Simulation summary

tetragonal Ni$_3$Ga$_2$Sb$_4$ (I$\bar{4}$2m) by r2SCAN+rVV10 -> magnetic moment 0.0 μB/atom